Simulation summary

formula, symmetry, system, functional, Cr–Se nearest-neighbour bond length for charge -1 [Å], off-centre displacement of the Cr atom at charge -1 [Å]
MgZn7Se8, "F-43m, no. 216", "magnesium-site chromium (Cr_Mg), ordered alloy", r2SCAN, 2.53, 0.01